compound	case	functional	remark	quadrupole interaction constant C_Q of the ⁷¹Ga nucleus [MHz]
amorphous indium gallium oxide with an atomic In:Ga ratio of 1:5	Ga atom (bonded to 5 O; to 4 O without the defect; 3.62 Å from the defect) at an O vacancy holding one H (charge +1; as H on metal; the missing O was bonded to 3 Ga; nearest metals Ga at 1.5 Å, Ga at 1.9 Å, Ga at 3.4 Å, Ga at 3.6 Å and Ga at 3.6 Å)	LAK on r²SCAN geometries	such values missed their lab check; a learned potential made the glass; includes a lasting rearrangement of the glass	10.6